First-principles data

Cs<sub>3</sub>TlF<sub>4</sub> [R3m, no. 160] was studied in TM, where its hole effective mass (harmonic mean over directions) equals 1.256 mₑ.
Pb7Se5Te2 [R-3m] was studied in r2SCAN+rVV10, where its hole effective mass (harmonic mean over directions) equals 0.149 mₑ.
Mg6ZnO7 [I4/mmm] was studied in DFT-LDA, where its hole effective mass (harmonic mean over directions) equals 0.821 mₑ.
Within DFT (r2SCAN), NaKH2 [R3m] is found to have a hole effective mass (harmonic mean over directions) of 1.329 mₑ.
TlVF<sub>6</sub> [R-3m, no. 166] was studied in MGGAC (remark: doubtful), where its hole effective mass (harmonic mean over directions) equals 1.527 mₑ.
Zn2Hg4Se3S3 [P1] was studied in DFT (r2SCAN), where its hole effective mass (harmonic mean over directions) equals 0.113 mₑ.
Cd<sub>3</sub>ZnSTe<sub>3</sub> [Amm2, no. 38] was studied in hybrid DFT (HSE06), where its hole effective mass (harmonic mean over directions) equals 0.236 mₑ.
Within DFT (r2SCAN), HgMn<sub>3</sub>STe<sub>3</sub> [C2, no. 5] is found to have a hole effective mass (harmonic mean over directions) of 0.655 mₑ, a shear modulus (VRH average) of 13.27 GPa, a VRH Young's modulus of 36.01 GPa, a maximum local spin moment of 4.424 μ_B, a Poisson's ratio (Voigt–Reuss–Hill average) of 0.357 and a longitudinal sound speed in the polycrystalline material of 3.311 km/s.
Within DFT-LDA, BeSiSb<sub>2</sub> [I-42d, no. 122] is found to have a hole effective mass (harmonic mean over directions) of 0.174 mₑ, a shear modulus (VRH average) of 43.55 GPa, a VRH Young's modulus of 107.1 GPa, a second-order elastic constant C<sub>11</sub> of 108.5 GPa and a second-order elastic constant C<sub>12</sub> of 45.70 GPa.
Within TASK, Ga<sub>4</sub>SnSb<sub>2</sub>Se [I-42m, no. 121] is found to have a hole effective mass (harmonic mean over directions) of 0.093 mₑ.
Within DFT (r2SCAN), KNa<sub>2</sub>Au<sub>3</sub>BiSb [R3m, no. 160] (remark: doubtful: the gap is so narrow that the bands may be inverted) is found to have a hole effective mass (harmonic mean over directions) of 0.114 mₑ.
BeAg2SnS4 [I-42m] was studied in MS1, where its hole effective mass (harmonic mean over directions) equals 0.385 mₑ.